Calculated properties

compound  symmetry  system  method  remark  result  experiment
rock-salt BaSe  Fm-3m  (110) surface, 11.6 Å film  PBEsol+D3  -  calculated smallest valence-to-conduction band gap at the same k-point 1.428 eV  bulk BaSe (NaCl structure, Fm-3m): smallest direct gap 3.66 eV (2 K, at X)
m-ZrLi$_{2}$O$_{3}$  -  (010) surface, 13.6 Å slab  r2SCAN  -  EA 2.24 eV  -
orthorhombic In$_{3}$PAs$_{2}$  Imm2  -  PBEsol  -  formation energy -0.21 eV per atom  -
rhombohedral CoYO$_{3}$  R$\bar{3}$c  (11$\bar{2}$0) surface, 10.7 Å slab  PBEsol  -  E$_{vac}$ − E$_{VBM}$ 5.19 eV  -
ZnGeS3  -  2D sheet  PBE+D3(BJ)  -  near-Fermi-level density of states (DOS, window half-width ≈ 0.4 eV) 0.273 states/eV per atom  -
orthorhombic Pt$_{5}$PdGe$_{3}$  Amm2  (010) surface, 11.8 Å slab  LDA  doubtful: it includes the strain energy of another functional's geometry  specific surface energy 1.85 J/m^2  -
HfWN2  P-6m2  (11-20) surface, 8.8 Å film  PET-OMat-S (machine-learned potential)  -  specific surface energy 1.96 J/m^2  -
monoclinic ordered Hf$_{0.5}$Zr$_{0.25}$Ti$_{0.25}$N  P2/m  neutral Vac$_{Ti}$, 32-atom supercell, elemental reference states  SevenNet-0 (machine-learned potential)  -  ΔE$_{f}$ 2.54 eV  -